Sr₂PtH₄ (I4/mmm, no. 139)
functional: vdW-DF3-opt1
calculated min. direct gap: 1.352 eV

Cd₅SSe₃Te (R3m, no. 160)
functional: TPSS
calculated min. direct gap: 0.161 eV

SbP₃O₄F₄ (P1, no. 1)
functional: HSE06+D3(BJ)
calculated min. direct gap: 4.840 eV
hole eff. mass (directional harmonic avg.): 2.223 m_e
G_VRH: 8.73 GPa
Young's modulus E in the Hill approximation: 21.98 GPa
Poisson's ratio ν_H in the Hill approximation: 0.259

Cs₃SeO₄H (P4̄3m, no. 215)
functional: revM06
calculated min. direct gap: 5.405 eV

Pb₅SnS₅Te (P3m1, no. 156), (112̄0) biaxial strain, ε = -1%
functional: M06-SX
calculated min. direct gap: 0.789 eV

Y3Al2InN6 (C2/m)
functional: PBEsol
calculated min. direct gap: 1.414 eV

SiBr₂Cl (C2/m, no. 12), external pressure of 1.5 GPa
functional: BEEF-vdW
calculated min. direct gap: 4.283 eV

CsRbSr2P2 (P4mm)
functional: vdW-DF3-opt1
calculated min. direct gap: 1.240 eV